1. monoclinic HfO2 (space group P21/c), Nb on Hf's site next to Y on Hf's site, charge +1, spin 1/2, about C1 symmetry, nucleus: O with 1 Nb at 1.88 Å, 1 Hf at 2.20 Å and 1 Y at 2.23 Å, 2.88 Å from the atom with the most spin: r²SCAN on HSE06 geometries (remark: in a test radical the isotropic part was over 25% off the all-electron value) isotropic ¹⁷O hyperfine coupling a -4.99 MHz, axial ¹⁷O hyperfine coupling b (A∥ = a + 2b) -4.54 MHz
2. monoclinic gallium oxide, pair made of substitutional Li on the Ga site and substitutional S on the O site, charge +1, spin 1/2, on the Ga site with 4 O at a mean 1.84 Å and the O site with 3 Ga at a mean 1.91 Å, about C1 symmetry, nucleus: O with 3 Ga at 1.84 to 1.90 Å, 3.22 Å from the atom with the most spin: HSE06 (remark: this charge is never the stable one) isotropic ¹⁷O hyperfine coupling a -9.17 MHz, axial ¹⁷O hyperfine coupling b (A∥ = a + 2b) -3.39 MHz, quadrupole coupling eQVzz/h of ¹⁷O 7.25 MHz, field-gradient asymmetry η 0.15, net spin on the atom (in its Voronoi cell) 0.022 electrons, net s spin on the atom (in its PAW sphere) 0.001 electrons
3. rutile germanium dioxide, substitutional Ag on the Ge site, charge -1, spin 1, about D2h symmetry, nucleus: O with 2 Ge at 1.82 to 1.84 Å and 1 Ag at 2.06 Å, 2.06 Å from the atom with the most spin, mean of 4 alike: DD-PBE0 on HSE06 geometries isotropic ¹⁷O hyperfine coupling a -41.5 MHz, axial ¹⁷O hyperfine coupling b (A∥ = a + 2b) -15.1 MHz, quadrupole coupling eQVzz/h of ¹⁷O 8.21 MHz, net spin on the atom (in its Voronoi cell) 0.169 electrons
4. alpha-alumina, substitutional Mo on the Al site, charge 0, spin 3/2, about C3 symmetry, nucleus: O with 3 Al at 1.82 to 1.97 Å and 1 Mo at 2.03 Å, 2.03 Å from the atom with the most spin, mean of 3 alike: r²SCAN on HSE06 geometries (remark: in a test radical the isotropic part was over 25% off the all-electron value) isotropic ¹⁷O hyperfine coupling a -3.80 MHz, axial ¹⁷O hyperfine coupling b (A∥ = a + 2b) 2.00 MHz
5. monoclinic zirconia (space group P2_1/c), substitutional Fe on the Zr site, charge -2, spin 2, about C1 symmetry, nucleus: O with 3 Zr at 2.09 to 2.21 Å and 1 Fe at 2.29 Å, 2.29 Å from the atom with the most spin: PBEsol on HSE06 geometries isotropic ¹⁷O hyperfine coupling a -7.40 MHz, axial ¹⁷O hyperfine coupling b (A∥ = a + 2b) -2.05 MHz, quadrupole coupling eQVzz/h of ¹⁷O 0.57 MHz, net spin on the atom (in its Voronoi cell) 0.040 electrons
6. MgO (magnesium oxide) (space group Fm-3m), pair made of substitutional Li on the Mg site and substitutional N on the O site, charge +1, spin 1/2, about C1 symmetry, nucleus: O with 5 Mg at 2.02 to 2.07 Å and 1 Li at 2.22 Å, 2.74 Å from the atom with the most spin: PBEsol on HSE06 geometries (remark: this charge is never the stable one) isotropic ¹⁷O hyperfine coupling a -1.63 MHz, axial ¹⁷O hyperfine coupling b (A∥ = a + 2b) -4.55 MHz, quadrupole coupling eQVzz/h of ¹⁷O 1.03 MHz, net spin on the atom (in its Voronoi cell) 0.027 electrons
7. rutile titanium dioxide (space group P4_2/mnm), substitutional Tc on the Ti site, charge +2, spin 1/2, about C2 symmetry, nucleus: O with 1 Tc at 1.89 Å and 2 Ti at 2.04 to 2.07 Å, 1.89 Å from the atom with the most spin, mean of 4 alike: HSE06 isotropic ¹⁷O hyperfine coupling a -0.06 MHz, axial ¹⁷O hyperfine coupling b (A∥ = a + 2b) -11.1 MHz, quadrupole coupling eQVzz/h of ¹⁷O -2.56 MHz, field-gradient asymmetry η 0.31, net spin on the atom (in its Voronoi cell) 0.047 electrons, net p spin on the atom (in its PAW sphere) 0.028 electrons
8. ordered Hf0.5Zr0.5O2 (space group Pc), substitutional Rh on the Hf site, polar orthorhombic phase, Hf and Zr in alternate (001) planes, charge +1, spin 1, about C1 symmetry, nucleus: O with 1 Rh at 1.96 Å and 2 Zr at 2.06 to 2.21 Å, 1.96 Å from the atom with the most spin: r²SCAN on HSE06 geometries (remark: in a test radical the isotropic part was over 25% off the all-electron value) isotropic ¹⁷O hyperfine coupling a -7.99 MHz, axial ¹⁷O hyperfine coupling b (A∥ = a + 2b) -5.16 MHz
9. wurtzite ZnO (space group P63mc), Ga on Zn's site next to N on O's site, charge +1, spin 1/2, about Cs symmetry, nucleus: O with 4 Zn at 1.93 to 2.00 Å, 3.31 Å from the atom with the most spin, mean of 2 alike: DD-PBE0 on HSE06 geometries isotropic ¹⁷O hyperfine coupling a -1.20 MHz, axial ¹⁷O hyperfine coupling b (A∥ = a + 2b) -3.82 MHz, quadrupole coupling eQVzz/h of ¹⁷O -0.58 MHz, net spin on the atom (in its Voronoi cell) 0.019 electrons